{"formula": "KLaO₆Sn₂", "sg": "Fm3̄m, no. 225", "xc": "GGA-PBE", "Voigt–Reuss–Hill shear modulus [GPa]": 85.37, "Young's modulus (Voigt–Reuss–Hill average) [GPa]": 214.8, "C12 [GPa]": 80.63, "C44 [GPa]": 76.39, "vt (polycrystal) [km/s]": 3.721}
{"formula": "cubic perovskite lead metastannate", "xc": "GGA-PBEsol", "ΔHf [eV per atom]": -1.46}
{"formula": "MoSe₇TeW₃", "sg": "Cm, no. 8", "xc": "r²SCAN+rVV10", "remark": "doubtful: it includes the strain energy of another functional's geometry", "ΔHf [eV per atom]": -0.56}
{"formula": "Al₄AsP₃", "sg": "I4̄2m, no. 121", "case": "+1% biaxial strain in the (001) plane", "xc": "GFN1-xTB (tight binding)", "cell volume per atom [Å3/atom]": 21.6}
{"formula": "N₃Sc₂Y", "sg": "P3̄m1, no. 164", "xc": "GGA-PBEsol", "cell volume per atom [Å3/atom]": 12.2}
{"formula": "SeTe₃VW", "sg": "P3m1, no. 156", "xc": "rev-vdW-DF2", "net magnetic moment μ [μB per atom]": 0.13}
{"formula": "BaCoNiO₅Sr", "sg": "Pmmm, no. 47", "case": "at 8 GPa", "xc": "LDA", "average DOS within approximately ±0.2 eV of the Fermi level [states/eV per atom]": 0.746, "spin polarization around the Fermi energy [%]": -71.33, "maximum site-projected spin moment [Bohr magnetons]": 1.794}
{"formula": "Ga3AlN4", "sg": "P-43m", "case": "-0.8% biaxial strain in the (001) plane", "xc": "GFN1-xTB (tight binding)", "frequency of the lowest Γ-point optical mode (negative values denote imaginary frequencies) [cm-1]": 120.2}